Computed values

## CrTiMoO6 (No. 102), evaluated at temperature T = 300 K
r²SCAN+U results
cubic anharmonic force as a percentage of the harmonic force at classical thermal displacements: 14
4ph percentage of the scattering rate of heat-carrying modes: 15
percentage contribution of tunneling to thermal conductivity: 14

## Ba2ZnS3 (Pnma)
r²SCAN and r²SCAN+rVV10 results
low-frequency dielectric constant: 12.0

## SrGd2O4 (No. 62)
r2SCAN results
0 K compliance matrix element S11: 8.60 1/TPa
0 K compliance matrix element S22: 4.95 1/TPa
0 K compliance matrix element S33: 5.77 1/TPa
0 K compliance matrix element S12: -2.00 1/TPa
0 K compliance matrix element S13: -1.15 1/TPa
0 K compliance matrix element S23: -1.56 1/TPa

## VTe2 (No. 12)
r²SCAN+rVV10 results
remark: without LO-TO splitting
top zone-centre optical mode: 264 cm-1

## CaSn2Se3 (No. 71)
r²SCAN with spin–orbit coupling results
remark: The undoped crystal's own electrons and holes change the coefficient by 10 μV/K or more up to 10¹⁹ per cm³ at 900 K, and the second set's often at heavier doping and lower temperature too. Those values hang on the gap, and on giving electrons and holes the same relaxation time. r2SCAN usually makes a gap too narrow. HSE06 gives these bands a gap of 0.72 eV
Seebeck coefficient α at 300 K without doping: 110 μV K⁻¹
Seebeck coefficient α at 600 K without doping: 41 μV K⁻¹
Seebeck coefficient α at 900 K without doping: 20 μV K⁻¹

## Ta3W(PO4)6 (No. 146)
r²SCAN+U and HSE06 results
electronic dielectric constant: 3.16
ionic contribution to the dielectric constant: 5.87
index of refraction: 1.78
optical birefringence: 0.022
optical reflectivity at photon energies below Eg: 0.078
electronic polarizability: 48.6 Å³ per formula unit

## Pd3P2S8 (No. 164), evaluated at temperature T = 600 K
r²SCAN+rVV10 results
grain-interior phonon thermal conductivity parallel to a at 100 nm grain size: 1.2 W/m·K
lattice thermal conductivity along the b axis within a single 100 nm grain: 1.2 W/m·K
κL along c in a single 100 nm grain: 0.85 W/m·K

## CuCrO2 (No. 166), evaluated at temperature T = 600 K
r²SCAN+U results
frequency at which the normalised accumulated lattice thermal conductivity reaches 50%: 130 cm-1
frequency at which the normalised accumulated lattice thermal conductivity reaches 90%: 276 cm-1